First-principles data

r2SCAN predicts that monoclinic Li2AgNpO6 (C2/m) (remark: Its Ag is formally divalent, but has no moment here. Opposed spins weren't tried, and may lie lower and have a far wider gap, so this state and its values may be false) has an average volume of lithium atoms by Bader partitioning of 3.1 Å³, an average volume of silver atoms by Bader partitioning of 16.5 Å³, an average volume of neptunium atoms by Bader partitioning of 13.4 Å³ and an average volume of oxygen atoms by Bader partitioning of 14.7 Å³.
r²SCAN+U+rVV10 predicts that trigonal InCrSnCl6 (P312) has a Cl quadrupolar coupling constant C_Q (absolute value) of 19.6 MHz and a highest ν_NQR(Cl) of 11.3 MHz.
r2SCAN predicts that orthorhombic Ba4GaON3 (Pbca) has a Ba 5p orbital occupancy per atom of 5.9, an occupied Ba 5p band center relative to the valence band maximum of -12.53 eV, a Ga 4s orbital occupancy per atom of 0.9, an occupied Ga 4s band center relative to the valence band maximum of -7.53 eV, a Ga 4p orbital occupancy per atom of 1.3 and an occupied Ga 4p band center relative to the valence band maximum of -2.87 eV.
r²SCAN+U gives triclinic Fe2B2O5 (P1) an electron effective mass m* of 3.20 m₀.
r2SCAN predicts that triclinic Au7Al2Sn2 (P-1) (remark: metallic, and in good metals electrons carry most of the heat) has a B/G of 4.66, a longitudinal sound velocity v_L of 2.99 km/s, a shear sound velocity of 1.22 km/s, an average sound velocity of 1.38 km/s, a Debye temperature (Θ_D) of 153 K and a κ_L,min of 0.42 W/m·K.
r2SCAN gives hexagonal Sc6PtSn2 (P-62m) a shear modulus of elasticity of 26.3 GPa, a modulus of elasticity of 70.9 GPa, a Poisson's ratio of 0.35, a ρ of 5.70 g/cm³, an incompressibility K of 76.7 GPa and a universal anisotropic index of 6.2.
r2SCAN gives orthorhombic Sr2Ca3 (Fdd2) an incompressibility K of 14.3 GPa.
r2SCAN gives tetragonal BaZn12 (I4/mmm) a bulk elastic modulus of 67 GPa.
r2SCAN predicts that tetragonal TaV2Al (P4/mmm) has a distance between the nearest tantalum and vanadium atoms of 2.72 Å and a distance between the nearest vanadium and aluminum atoms of 2.72 Å.
r2SCAN predicts that monoclinic Am(BF4)2 (C2/m) has an E_above_hull of 0.0 meV atom⁻¹, a cohesive energy E_c of 5.30 eV/atom, a ρ of 5.33 g/cm³ and a SOC-corrected formation energy of -3.301 eV/atom.
r2SCAN predicts that orthorhombic La3ZnO6 (Cmc21) has a magnetisation μ_0M of 0.073 T and a spin polarisation at the Fermi level of -96 %.
r2SCAN predicts that tetragonal La2PdPt4As3 (P-4m2) has a distance between the nearest platinum and arsenic atoms of 2.41 Å, a distance between the nearest palladium and platinum atoms of 2.60 Å and a distance between the nearest lanthanum and platinum atoms of 3.32 Å.
r2SCAN predicts that Sc3IrPd2 (Cmmm) has a computed bandgap energy of 0.00 eV.
r2SCAN gives ZnAl8 (I4/mmm) an Al–Al nearest-neighbor distance of 2.80 Å and a distance between the nearest zinc and aluminum atoms of 2.81 Å.
r2SCAN gives monoclinic NiIr2 (C2/m) a shear modulus of elasticity of 125 GPa, a modulus of elasticity of 331 GPa, a Poisson's ratio of 0.32, a ρ of 18.6 g/cm³, an incompressibility K of 305 GPa and a universal anisotropic index of 0.39.
r2SCAN gives tetragonal YRuIrGa2 (I-4m2) a DOS at the Fermi level of 0.24 per eV per atom.